When ZrIrAl (space group P63/mmc) is calculated with PET-OMat-S (machine-learned potential) (remark: without LO-TO splitting), the highest zone-center phonon frequency is 305 cm⁻¹.
We ran DFT-r2SCAN on MgP2O6 (space group P-31m) (remark: without LO-TO splitting) and found that its highest zone-center phonon frequency is 910 cm⁻¹.